First-principles data

* gamma-CuI (space group F-43m): PBEsol's harmonic phonons, and in part a learned potential's expansion of a structure that it relaxed and DFT didn't zero-point renormalization of the band gap -20 meV, band gap renormalization at 300 K relative to the static lattice -27 meV, temperature derivative of the energy gap around 300 K -0.050 meV/K
* beta-Mg₃As₂: PBEsol's harmonic phonons, and in part a learned potential's expansion of a structure that it relaxed and DFT didn't zero-point renormalization of the band gap -41 meV, band gap renormalization at 300 K relative to the static lattice -44 meV, temperature derivative of the energy gap around 300 K -0.059 meV/K